Simulation summary

With DFT (r2SCAN), we obtain for Sc2Pt2InGa3 (Cm) (remark: metallic, and in good metals electrons carry most of the heat) a bulk over shear modulus of 2.36, a longitudinal sound speed of 4.52 km/s, a transverse sound speed of 2.35 km/s, a mean sound speed of 2.63 km/s, a Debye temperature of 300 K and a minimum lattice thermal conductivity of 0.75 W/(m K).